Computed values

compound  space group  system  method  remark  result  experiment
TlTeI3  P1  -  HSE06  -  theoretical band gap 2.12 eV  -
Th3Au  Cmcm  -  r2SCAN+rVV10  -  crystal density 12.68 g cm⁻³; decomposition energy (negative if stable) 18 meV per atom; atomisation energy per atom 6.03 eV atom⁻¹; DOS(EF) 1.01 per eV per atom  -
monoclinic Ga2LiNaSi4O12  C2  -  r²SCAN  -  theoretical min. direct gap 5.48 eV; theoretical energy gap including spin-orbit interaction 5.34 eV  -
monoclinic LaGeSe3  P21/c  -  AMSET without the carriers' screening of phonons (r2SCAN's bands fitted to HSE06's, with spin-orbit coupling)  -  ratio of POP to total scattering rate for holes in the pristine crystal at T = 900 K 99 %; AMSET peak σS² along the most favorable axis divided by σS² along the least favorable axis at equal p-type doping and 900 K 3.1; AMSET best-axis power factor S²σ at optimal hole doping at 900 K 5.2 μW/(cm K²); electrical conductivity σ computed with AMSET for 10¹⁹ cm⁻³ hole doping at 900 K 3 S/cm; μh (p = 10¹⁹ cm⁻³, 900 K, AMSET) 2 cm2/V·s  -
chalcopyrite BeSiP2  -  -  Meep, on r2SCAN with the gap of HSE06  -  wire-grid polarizer extinction ratio at 193 nm 24.9 dB; optical transmission through the wire-grid polarizer (WGP) at 193 nm 40 %  -
rhombohedral Mn3NiLi2O8  R-3m  -  Boltzmann equation in r2SCAN+U  -  κC/(κP + κC) at T = 300 K (r2SCAN+U phonon BTE) 1.00 %; mean phonon Γ/ω at 300 K (r2SCAN+U BTE) 0.60 %  -
cubic Pt2Dy2O7  Fd-3m  -  PBE0  -  static dielectric constant 13.6  -
monoclinic LiSiS2  P2/c  -  HSE06  -  theoretical band gap 3.70 eV  -
rhombohedral Cu3TbS3 (0001) surface  R-3  -  r²SCAN  4f levels left out  ionisation energy 4.42 eV  -
trigonal Ti6O2N  P-31m  -  phonons alone in r2SCAN, at 300 K  -  electronic mean free path ℓ at T = 300 K from r²SCAN, with any spin–orbit coupling correction included 2.0 nm; phonon-limited electrical resistivity at 300 K (r2SCAN, including any spin-orbit correction) 88.04 μΩ·cm  -
monoclinic InAsTe3  P21/c  -  r²SCAN  -  crystal density 5.45 g cm⁻³; decomposition energy (negative if stable) 89 meV per atom; atomisation energy per atom 2.56 eV atom⁻¹  -
orthorhombic PrLaS3  Pnma  temperature: 300  HSE06  -  BTE-predicted c-direction phonon thermal conductivity κph at 300 K in HSE06 1.74 W m⁻¹ K⁻¹  -
LaInO  P4/nmm  temperature: 300  r²SCAN  -  four-phonon scattering fraction for heat-carrying modes at 300 K from the Boltzmann transport equation with r2SCAN 12.0 %; MFP below which phonons contribute 50% of κ_lat at 300 K (r²SCAN, BTE) 3.5 nm  -
alpha-V2Cu3O8  -  -  Boltzmann equation in the hybrid HSE06  -  ratio of coherences' conductivity κC to total lattice thermal conductivity at 300 K (Boltzmann equation, HSE06) 4.61 %; mean relative phonon linewidth at 300 K (HSE06) 1.7 %  -
rhombohedral BaMo2P3O12  R-3c  -  r2SCAN+U  the magnetic order is undecided  largest atomic magnetic moment 1.47 μ_B; net magnetization 0.23 T; Fermi-level spin polarization magnitude 100 %; energy by which FM order is favored over the best competing order 3 meV per magnetic atom  -
Bi2Se  P-3m1  (0001) surface  r2SCAN+rVV10  -  γ_surf 0.30 J/m²  -
orthorhombic CdCa3O4 (021) surface  Pmmn  -  r2SCAN+rVV10  -  γ_surf 0.96 J/m²  -
Ti2SnO6  Pbcn  -  r²SCAN  -  bulk elastic modulus 220 GPa  -
TlSe-type InTlS2  -  -  Boltzmann equation in r2SCAN+rVV10  -  coherence fraction κC/(κP + κC) at 300 K from r2SCAN BTE calculations 12.93 %; max/min LTC anisotropy at 300 K (DFT-r2SCAN + BTE) 5.05; lattice thermal conductivity along the least conductive direction at 300 K (BTE, r2SCAN) 0.41 W m⁻¹ K⁻¹; mean relative phonon linewidth at 300 K (BTE, r2SCAN) 7.50 %; r2SCAN BTE lattice thermal conductivity at 300 K, averaged over x, y and z 0.96 W m⁻¹ K⁻¹; average κ_lat (r2SCAN+vdW, 300 K, grain size 20 nm) 0.786 W m⁻¹ K⁻¹  -
tetragonal Sc2Ba3O6  I4/mmm  -  G0W0 from r2SCAN, before the exciton  -  theoretical Eg (G0W0, no excitonic correction) 3.80 eV  -
tetragonal Ag4TeS5  I4/m  -  HSE06  -  heat of formation 0.06 eV atom⁻¹  -
orthorhombic Ba5Sb2O2  Ima2  -  r²SCAN  -  magnetic moment 0.00 μB per atom  -
tetragonal Bi2O2Se  I4/mmm  -  HSE06  -  magnetic moment 0.00 μB per atom  -
CoAl2O4  Fd-3m  -  HSE06  -  phonon mean free path at which the normalized cumulative κL reaches 0.5 (BTE with HSE06, T = 300 K) 102.9 nm; HSE06-BTE ratio of four-phonon to total scattering for heat-conducting modes at T = 300 K 2.6 %  -
FeGa  P4/mmm  (101) surface  r²SCAN  -  γ_surf 1.22 J/m²  -
monoclinic Al2Zn2S5  P21  temperature: 300, bands: hse06, carriers: electrons, doping: 19  perturbation theory (r2SCAN)  -  high-frequency dielectric constant ε∞ used in the AMSET calculation 4.8  -
rhombohedral Cu2RhBa  R3m  -  r²SCAN  -  electrical resistivity of a square nanowire 8 nm wide at 300 K (r2SCAN, with any SOC correction) 18.9 μΩ·cm; electron Drude lifetime τD at T = 300 K from r2SCAN, with spin–orbit correction if any 21.5 fs; ρph(77 K) from Ziman's formula (r2SCAN, with any SOC correction) 2.45 μΩ·cm; plasma energy ħω_p (r2SCAN) 4.29 eV; (1/ρ)(dρ/dT) of the phonon-limited resistivity at 300 K in r2SCAN with any SOC correction 0.348 % per K; maximum-to-minimum directional resistivity ratio from r2SCAN with any spin-orbit coupling correction 5.80  -
orthorhombic PbLa2Ge2  Cmmm  -  r2SCAN+rVV10  -  crystal density 7.77 g cm⁻³; decomposition energy (negative if stable) 36 meV per atom; atomisation energy per atom 4.78 eV atom⁻¹; DOS(EF) 0.57 per eV per atom  -
trigonal CdMg2O3  P-3m1  gap: HSE06, wavelength: 589, thickness: 500  r2SCAN with independent particles and HSE06's gap  -  polarization anisotropy of the absorption onset 0.15 eV; optical absorption coefficient α at 589 nm 0.00 per μm; maximum theoretical power conversion efficiency (PCE) of a solar absorber layer 500 nm thick 0.0 %; ε∞ (IPA) 3.53; V-number 32.7  -
reidite (ZrSiO4)  I41/a  -  DD-r2SCANH with spin-orbit coupling  -  theoretical band gap 7.01 eV  ZrSiO4 (body-centred tetragonal, I41/amd): band gap = 6.5 eV (approximate)
tetragonal Ga2Ir2Y  P4/nmm  -  r²SCAN  -  rigidity modulus 34 GPa; Young modulus 96 GPa  -
monoclinic VMnSbO6  P21/c  temperature: 300  Boltzmann equation in r2SCAN+U  without scattering by spins  average lattice thermal conductivity at 300 K from the Boltzmann transport equation with r2SCAN+U 5.69 W m⁻¹ K⁻¹; lowest directional κL at 300 K (r²SCAN+U) 3.52 W m⁻¹ K⁻¹; ratio of the largest to the smallest principal lattice thermal conductivity at 300 K in r2SCAN with a Hubbard U correction 2  -